Simulation summary

TM gives a sheet of InGeTe3 a valence band maximum below the vacuum level of 5.38 eV. r²SCAN predicts that a (100) film of MgCdZn4O6 (t_film ≈ 13 Å, surface ∥ parent {001}_tet, Sn replacing the outermost Zn) has a valence band maximum below the vacuum level of 5.31 eV.